DFT results

At the RPBE + Boltzmann transport with electron-phonon scattering level, tetragonal RhHg2 (space group No. 123) (remark: the same calculation in r2SCAN missed its lab check) shows a phonon-limited electrical resistivity along a at 295 K of 4.91 micro-ohm cm, a ρc(295 K), phonon-limited of 8.60 micro-ohm cm, a phonon-limited electrical resistivity at 295 K from the direction-averaged conductivity of 5.73 micro-ohm cm and an electron mean free path λ at 295 K, from the ρλ product and the phonon-limited resistivity of 28.4 nm.
At the r²SCAN + Boltzmann transport level, L12 TaRh3 (space group Pm-3m) (remark: this method missed its lab check) shows a phonon-limited electrical resistivity at 295 K of 8.28 micro-ohm cm, a phonon-limited electrical resistivity at 373 K of 10.7 micro-ohm cm and a phonon-limited electrical resistivity at 673 K of 20.1 micro-ohm cm.
At the RPBE + Boltzmann transport with electron-phonon scattering level, NaCl-type HfC (remark: the same calculation in r2SCAN missed its lab check) shows a phonon-limited electrical resistivity at 295 K of 14.0 micro-ohm cm and an electron mean free path λ at 295 K, from the ρλ product and the phonon-limited resistivity of 19.5 nm.
At the r²SCAN + Boltzmann transport with electron-phonon scattering level, LiIrGa2 (space group Fm-3m) (remark: this method missed its lab check) shows a phonon-limited electrical resistivity at 295 K of 17.5 micro-ohm cm and an electron mean free path λ at 295 K, from the ρλ product and the phonon-limited resistivity of 4.72 nm.
At the RPBE + Boltzmann transport level, C49 TiSi2 (space group No. 63) (remark: the same calculation in r2SCAN missed its lab check) shows a phonon-limited electrical resistivity along a at 295 K of 15.1 micro-ohm cm, a ρph along the b axis at 295 K of 38.7 micro-ohm cm, a ρc(295 K), phonon-limited of 14.3 micro-ohm cm and a direction-averaged phonon-limited resistivity at 295 K of 18.5 micro-ohm cm.
According to RPBE + Boltzmann transport, orthorhombic Mg2Cu (space group No. 70) (a < b < c axis setting) (remark: the same calculation in r2SCAN missed its lab check) has a phonon-limited electrical resistivity along a at 295 K of 5.33 micro-ohm cm, a ρph along the b axis at 295 K of 6.37 micro-ohm cm, a ρc(295 K), phonon-limited of 7.32 micro-ohm cm and a direction-averaged phonon-limited resistivity at 295 K of 6.24 micro-ohm cm.
At the PBEsol + Boltzmann transport level, orthorhombic Nb2B3 (space group No. 63) (remark: the same calculation in r2SCAN missed its lab check) shows a phonon-limited electrical resistivity along a at 295 K of 10.9 micro-ohm cm, a ρph along the b axis at 295 K of 14.5 micro-ohm cm, a ρc(295 K), phonon-limited of 7.89 micro-ohm cm and a direction-averaged phonon-limited resistivity at 295 K of 10.4 micro-ohm cm.
According to RPBE + Boltzmann transport, L10 CuAu (space group No. 123) (remark: the same calculation in r2SCAN missed its lab check; the lattice has imaginary phonons at 295 K in one or more functionals) has a phonon-limited electrical resistivity along a at 295 K of 3.29 micro-ohm cm, a ρc(295 K), phonon-limited of 3.56 micro-ohm cm and a direction-averaged phonon-limited resistivity at 295 K of 3.38 micro-ohm cm.
At the RPBE + Boltzmann transport with electron-phonon scattering level, L10 MgIn (remark: the same calculation in r2SCAN missed its lab check) shows a phonon-limited electrical resistivity along a at 295 K of 5.71 micro-ohm cm, a ρc(295 K), phonon-limited of 7.13 micro-ohm cm, a phonon-limited electrical resistivity at 295 K from the direction-averaged conductivity of 6.11 micro-ohm cm and an electron mean free path λ at 295 K, from the ρλ product and the phonon-limited resistivity of 13.1 nm.
According to PBEsol + Boltzmann transport, theta-CuAl2 (space group I4/mcm) (remark: the same calculation in r2SCAN missed its lab check) has a phonon-limited electrical resistivity along a at 295 K of 5.07 micro-ohm cm, a ρc(295 K), phonon-limited of 4.88 micro-ohm cm and a direction-averaged phonon-limited resistivity at 295 K of 5.01 micro-ohm cm.
At the PBEsol + Boltzmann transport with electron-phonon scattering level, orthorhombic LiIr3 (space group No. 44) (b > c > a) (remark: the same calculation in r2SCAN missed its lab check) shows a phonon-limited electrical resistivity along a at 295 K of 9.49 micro-ohm cm, a ρph along the b axis at 295 K of 23.9 micro-ohm cm, a ρc(295 K), phonon-limited of 17.2 micro-ohm cm, a phonon-limited electrical resistivity at 295 K from the direction-averaged conductivity of 14.6 micro-ohm cm and an electron mean free path λ at 295 K, from the ρλ product and the phonon-limited resistivity of 5.07 nm.
At the PBEsol + Boltzmann transport level, Nb3Be2 (space group P4/mbm) (remark: the same calculation in r2SCAN missed its lab check; the mean free path is too short for Boltzmann transport to be reliable) shows a phonon-limited electrical resistivity along a at 295 K of 48.3 micro-ohm cm, a ρc(295 K), phonon-limited of 27.9 micro-ohm cm and a direction-averaged phonon-limited resistivity at 295 K of 38.9 micro-ohm cm.
According to RPBE + Boltzmann transport with electron-phonon scattering, rock-salt SnAs (space group No. 225) (remark: the same calculation in r2SCAN missed its lab check; the phonons aren't converged) has a phonon-limited electrical resistivity at 295 K of 11.5 micro-ohm cm and an electron mean free path λ at 295 K, from the ρλ product and the phonon-limited resistivity of 8.57 nm.
According to RPBE + Boltzmann transport, SrNi2Ge (space group P63/mmc) (remark: the same calculation in r2SCAN missed its lab check) has a phonon-limited electrical resistivity along a at 295 K of 8.55 micro-ohm cm, a ρc(295 K), phonon-limited of 110 micro-ohm cm and a direction-averaged phonon-limited resistivity at 295 K of 12.3 micro-ohm cm.
According to r²SCAN + SOC + Boltzmann transport, rock-salt ZrN (space group No. 225) (remark: the same calculation in r2SCAN missed its lab check; the phonons aren't converged) has a phonon-limited electrical resistivity at 295 K of 14.3 micro-ohm cm, a phonon-limited electrical resistivity at 373 K of 19.2 micro-ohm cm and a phonon-limited electrical resistivity at 673 K of 37.0 micro-ohm cm.
According to RPBE + Boltzmann transport, theta-TaN (space group No. 187) (remark: the same calculation in r2SCAN missed its lab check) has a phonon-limited electrical resistivity along a at 295 K of 28.5 micro-ohm cm, a ρc(295 K), phonon-limited of 43.2 micro-ohm cm and a direction-averaged phonon-limited resistivity at 295 K of 32.1 micro-ohm cm.
At the RPBE + Boltzmann transport with electron-phonon scattering level, L12 VIr3 (remark: the same calculation in r2SCAN missed its lab check) shows a phonon-limited electrical resistivity at 295 K of 12.6 micro-ohm cm and an electron mean free path λ at 295 K, from the ρλ product and the phonon-limited resistivity of 8.53 nm.
According to r²SCAN + Boltzmann transport with electron-phonon scattering, A15 V3Ir (remark: this method missed its lab check) has a phonon-limited electrical resistivity at 295 K of 16.0 micro-ohm cm and an electron mean free path λ at 295 K, from the ρλ product and the phonon-limited resistivity of 8.64 nm.
According to RPBE + Boltzmann transport, V2AlC MAX phase (space group P63/mmc) (remark: the same calculation in r2SCAN missed its lab check) has a phonon-limited electrical resistivity along a at 295 K of 14.3 micro-ohm cm, a ρc(295 K), phonon-limited of 53.5 micro-ohm cm and a direction-averaged phonon-limited resistivity at 295 K of 19.0 micro-ohm cm.
According to PBEsol + Boltzmann transport, cubic LiPt7 (space group No. 225) (remark: the same calculation in r2SCAN missed its lab check) has a phonon-limited electrical resistivity at 295 K of 9.21 micro-ohm cm, a phonon-limited electrical resistivity at 373 K of 11.7 micro-ohm cm and a phonon-limited electrical resistivity at 673 K of 20.4 micro-ohm cm.
At the r²SCAN + SOC + Boltzmann transport level, tetragonal YPd2Si2 (space group No. 139) (remark: the same calculation in r2SCAN missed its lab check) shows a phonon-limited electrical resistivity along a at 295 K of 21.1 micro-ohm cm, a ρc(295 K), phonon-limited of 8.76 micro-ohm cm and a direction-averaged phonon-limited resistivity at 295 K of 14.4 micro-ohm cm.
According to r²SCAN + SOC + Boltzmann transport, half-Heusler MgNiBi (space group F-43m) (remark: the same calculation in r2SCAN missed its lab check) has a phonon-limited electrical resistivity at 295 K of 11.8 micro-ohm cm, a phonon-limited electrical resistivity at 373 K of 15.2 micro-ohm cm and a phonon-limited electrical resistivity at 673 K of 28.0 micro-ohm cm.
According to r²SCAN + Boltzmann transport, D022 HfGa3 (space group No. 139) (remark: this method missed its lab check) has a phonon-limited electrical resistivity along a at 295 K of 11.1 micro-ohm cm, a ρc(295 K), phonon-limited of 12.3 micro-ohm cm and a direction-averaged phonon-limited resistivity at 295 K of 11.4 micro-ohm cm.
At the r²SCAN + Boltzmann transport level, cubic NiZnSb (space group No. 216) (remark: this method missed its lab check) shows a phonon-limited electrical resistivity at 295 K of 7.69 micro-ohm cm, a phonon-limited electrical resistivity at 373 K of 9.88 micro-ohm cm and a phonon-limited electrical resistivity at 673 K of 18.2 micro-ohm cm.
According to PBEsol + Boltzmann transport, Heusler Ni2HfAl (remark: the same calculation in r2SCAN missed its lab check; the mean free path is too short for Boltzmann transport to be reliable) has a phonon-limited electrical resistivity at 295 K of 35.7 micro-ohm cm, a phonon-limited electrical resistivity at 373 K of 45.3 micro-ohm cm and a phonon-limited electrical resistivity at 673 K of 80.2 micro-ohm cm.
At the PBEsol + Boltzmann transport with electron-phonon scattering level, D022 Al3V (space group No. 139) (remark: the same calculation in r2SCAN missed its lab check) shows a phonon-limited electrical resistivity along a at 295 K of 36.1 micro-ohm cm, a ρc(295 K), phonon-limited of 25.3 micro-ohm cm, a phonon-limited electrical resistivity at 295 K from the direction-averaged conductivity of 31.6 micro-ohm cm and an electron mean free path λ at 295 K, from the ρλ product and the phonon-limited resistivity of 21.9 nm.
According to r²SCAN + Boltzmann transport, YMgCu4 (space group F-43m) (remark: this method missed its lab check) has a phonon-limited electrical resistivity at 295 K of 13.3 micro-ohm cm, a phonon-limited electrical resistivity at 373 K of 17.2 micro-ohm cm and a phonon-limited electrical resistivity at 673 K of 33.0 micro-ohm cm.
According to r²SCAN + Boltzmann transport, orthorhombic Ni5Al3 (space group No. 65) (a < b setting) (remark: this method missed its lab check) has a phonon-limited electrical resistivity along a at 295 K of 10.8 micro-ohm cm, a ρph along the b axis at 295 K of 18.6 micro-ohm cm, a ρc(295 K), phonon-limited of 10.8 micro-ohm cm and a direction-averaged phonon-limited resistivity at 295 K of 12.6 micro-ohm cm.
At the RPBE + Boltzmann transport with electron-phonon scattering level, AuCu3-type YTl3 (space group Pm-3m) (remark: the same calculation in r2SCAN missed its lab check) shows a phonon-limited electrical resistivity at 295 K of 21.4 micro-ohm cm and an electron mean free path λ at 295 K, from the ρλ product and the phonon-limited resistivity of 5.62 nm.
At the PBEsol + Boltzmann transport with electron-phonon scattering level, LaPt (space group Cmcm) (axes a < c < b) (remark: the same calculation in r2SCAN missed its lab check) shows a phonon-limited electrical resistivity along a at 295 K of 16.4 micro-ohm cm, a ρph along the b axis at 295 K of 21.6 micro-ohm cm, a ρc(295 K), phonon-limited of 11.7 micro-ohm cm, a phonon-limited electrical resistivity at 295 K from the direction-averaged conductivity of 15.6 micro-ohm cm and an electron mean free path λ at 295 K, from the ρλ product and the phonon-limited resistivity of 7.06 nm.
According to r²SCAN + SOC + Boltzmann transport, tetragonal Pd2Be (space group No. 139) (remark: the same calculation in r2SCAN missed its lab check) has a phonon-limited electrical resistivity along a at 295 K of 2.97 micro-ohm cm, a ρc(295 K), phonon-limited of 4.84 micro-ohm cm and a direction-averaged phonon-limited resistivity at 295 K of 3.41 micro-ohm cm.
According to RPBE + Boltzmann transport with electron-phonon scattering, L12 Pd3Sn (space group No. 221) (remark: the same calculation in r2SCAN missed its lab check) has a phonon-limited electrical resistivity at 295 K of 29.3 micro-ohm cm and an electron mean free path λ at 295 K, from the ρλ product and the phonon-limited resistivity of 18.8 nm.